Calculated properties

* Rh [Fm-3m], (430) surface, unreconstructed, vicinal to (110): DFT-PBEsol (remark: not checked against measurements) surface energy per unit area 2.98 J m⁻²
* monoclinic zirconia [P21/c], vacancy–Ti defect pair (V_{O}–Ti_{Zr}), charge +1, spin 1/2, on the O site with 3 Zr at a mean 2.09 Å, about C1 symmetry, nucleus: Ti with 6 O at 1.95 to 2.33 Å, part of the defect and with the most spin: DD-PBE0 on HSE06 geometries (remark: transition-metal guests' couplings missed their lab check; much of the isotropic part may be the PAW potential's error; the orbital term is left out, and may be large) A_iso(⁴⁷Ti) 24.5 MHz
* gas-phase oxidative-addition pathway from PtCl2(CO) + HBr to PtHBrCl2(CO): transition-state theory with Eckart tunneling on PW6B95-D3(BJ)//ωB97X-D3(BJ) (remark: the same calculation in ωB97M-V missed its lab check on rates; overstated, as the saddle lies below the reactants; may be far slower at low pressure) log10 rate constant (cm3 molecule-1 s-1, 100 °C, high-P limit) -12.8, log10 rate constant (cm3 molecule-1 s-1, 200 °C, high-P limit) -12.9, log10 rate constant (cm3 molecule-1 s-1, 300 °C, high-P limit) -12.9, log10 rate constant (cm3 molecule-1 s-1, 400 °C, high-P limit) -12.9
* the reaction SiH2I2* → SiH2I* + I* on Si-terminated tetragonal MoSi2(112) precovered with 8.1 Cl per nm², 1.24 nm² cell: optB88-vdW//rev-vdW-DF2 (remark: not checked against measurements; the surface itself rearranges; the layer rearranges into a higher form than its reference, and a lower one may exist; the layer rearranges into a lower form than its reference; the layer has a lower arrangement that the search missed; may include a further rebuilding of the surface) ΔrE for separately adsorbed species 1.25 eV
* wurtzite AlN [P63mc], Y on Al's site next to Zn on Al's site, charge 0, spin 1/2, about Cs symmetry, nucleus: Al with 4 N at 1.85 to 1.91 Å, 3.38 Å from the atom with the most spin, mean of 2 alike: DD-PBE0 on HSE06 geometries (remark: the isotropic part lacks core polarization) a_iso(²⁷Al) -3.08 MHz, b(²⁷Al) = (A∥ − A_iso)/2 0.38 MHz
* amorphous Ga-Zn-O with Ga:Zn = 2:1, O atom (bonded to 2 Ga and 1 Zn; 3.33 Å from the defect) at an O vacancy (charge 0; the missing O was bonded to 2 Ga and 1 Zn; nearest metals Ga at 1.6 Å, Zn at 1.8 Å, Ga at 2.3 Å, Ga at 2.5 Å and Zn at 3.4 Å): DFT-r2SCAN (remark: such values missed their lab check; a learned potential made the glass) ¹⁷O C_Q 5.33 MHz, electric field gradient asymmetry parameter 0.45
* the reaction HfF* + H* → Hf* + HF* on Hf/N-terminated HfN(100): harmonic transition-state theory on rev-vdW-DF2 (remark: this method missed its lab check on barriers; freeing the products takes more than this barrier; a lower minimum lies just before the saddle; only an estimate, as no saddle converged; a reactant or product has no intact minimum) log10(kf/s⁻¹) at 200 °C, per site at unit coverages -15.7, log10(kf/s⁻¹) at 300 °C, per site at unit coverages -10.8, log10(kf/s⁻¹) at 400 °C, per site at unit coverages -7.3
* amorphous Si3N4 with 4.3 NH2 and 4.3 NH per nm², band of the Si-N stretch of NH2 bonded to Si (mixed with the motion of the slab's own bonds; the higher in wavenumber of 2 such; 2 modes per cell) at the reacting site after the step N-H* + SiMe3(NMe2) → N-SiMe3* + HNMe2, 1.2 nm² cell: DFT-PBEsol (remark: one small patch, and a learned potential made the glass; the product may have lower forms) mean internuclear distance r of the bonds taking part in the stretch 1.730 Å
* *CH2C(CH2)NH2 → *CH2C(CH2)NH + *H on NiAl(100) (Al-terminated): optB88-vdW//rev-vdW-DF2 (remark: not checked against measurements) ΔrE for separately adsorbed species -1.13 eV
* orthorhombic Pca2₁ Hf0.5Zr0.5O2, (101)-oriented film at +1% epitaxial strain, biaxial, one Hf16Zr16O64 special quasirandom structure, uniform switching in which polar layers become spacers and vice versa: r2SCAN+rVV10 (remark: not checked against measurements; another path to the same state is lower) energy barrier for polarization reversal 84.3 meV per formula unit
* polar orthorhombic hafnium oxide [Pca21], vacancy–Si defect pair (V_{O}–Si_{Hf}), charge -3, spin 1/2, on the O site with 3 Hf at a mean 2.10 Å, about C1 symmetry, nucleus: O with 1 Si at 1.79 Å and 2 Hf at 2.08 to 2.11 Å, 1.79 Å from the atom with the most spin: DFT-HSE06 (remark: the electron may be partly the host's own) ¹⁷O isotropic hyperfine coupling constant -26.0 MHz, anisotropic ¹⁷O hyperfine coupling constant b (A∥ = a + 2b) -3.51 MHz, CQ(¹⁷O) -3.18 MHz, asymmetry parameter η 0.66, Voronoi atomic spin population ρ 0.025 electrons, atomic s spin population ρs (PAW sphere) 0.003 electrons
* molybdenum [Im-3m], ordered substitutional alloy with P occupying 1/16 of the Mo sites, Mo15P (Pm-3m), neutral cell, [100] uniaxial tension with lateral and shear stresses relaxed: DFT-r2SCAN relative change in volume ΔV/V0 under 1% tensile strain 0.4 %, relative change in volume ΔV/V0 under 2.5% tensile strain 1.0 %, relative change in volume ΔV/V0 under 5% tensile strain 2.0 %, relative change in volume ΔV/V0 under 7.5% tensile strain 2.9 %, relative change in volume ΔV/V0 under 10% tensile strain 3.8 %, relative change in volume ΔV/V0 under 12.5% tensile strain 4.3 %